compound & case & functional & remark & result \\
\hline
O interstitial near SiO2 on both polar faces of Al0.25Ga0.75N & 2.4 Å into the Al0.25Ga0.75N from interface 2, the N face, (000-1), of Al0.25Ga0.75N against SiO2, bonded to 2 Al + 2 Ga at charge +2, bonded to 2 Al + 1 Ga at charge -2 & HISS & one site in one model; a metastable level in HSE06; includes a wider rearrangement of the stack; the defect moves or rebonds away from this site; its depth differs with its charge; the same calculation in HSE06 missed its lab check & defect transition level (+2/+1) above E_V of Al0.25Ga0.75N 2.06 eV; defect transition level (+1/0) above E_V of Al0.25Ga0.75N 1.85 eV \\
interstitial H near the interface of Al2O3 on Al0.25Ga0.75N(0001) & 0.9 Å into the Al0.25Ga0.75N from interface 2, the N face, (000-1), of Al0.25Ga0.75N against Al2O3, bonded to 1 N at charge +1, bonded to 2 Al at charge -1 & hybrid DFT (HSE06) & one site in one model; a metastable level; the H stays a proton, with its electrons on the stack's own atoms; its depth differs with its charge; this method missed its lab check & defect transition level (0/-1) above E_V of Al0.25Ga0.75N 1.93 eV; E_c − E(0/-1), Al0.25Ga0.75N 1.78 eV; (0/-1) charge transition level above the VBM of amorphous Al2O3 2.96 eV; trap level (0/-1) below E_C of a-Al2O3 2.48 eV \\
Al vacancy near the interface of a Si3N4 layer on the polar faces of Al0.25Ga0.75N & 5.8 Å into the Al0.25Ga0.75N from interface 1, the metal face, (0001), of Al0.25Ga0.75N against Si3N4, site bonded to 4 N & DFT (r2SCAN) & one site in one model; one charge is only metastable; a broken-symmetry spin state; the same calculation in HSE06 missed its lab check & defect transition level (+1/0) above E_V of Al0.25Ga0.75N -0.54 eV \\